GGA-PBEsol gives MgGeN2 [#166] (+3% (10-10) biaxial strain) an energy relative to the unstrained cell of 21.72 meV/atom and a mean in-plane stress, positive in tension of 11.58 GPa.

r²SCAN+rVV10+SOC gives Ba2MgInZn2Ga4 [#21] (-1.5% (001) biaxial strain, out-of-plane dimension fixed) an energy relative to the unstrained cell of 4.286 meV/atom and a mean in-plane stress, positive in tension of -2.050 GPa.